DFT results

r²SCAN ΔSCF on r²SCAN+rVV10 geometries predicts that a C atom (in a molecule with no bond to the surface; bonded to 2 C; one of 2 alike) of intact adsorbed 3-hexyne on α-cristobalite SiO2(101) with 4.9 single silanols per nm² (coverage 0.61 per nm²) (remark: its lab check passed, but had no case like this) has a core-level C 1s binding energy (from the vacuum level of the adsorbate-free surface, calibrated to one measured line) of 289.93 eV.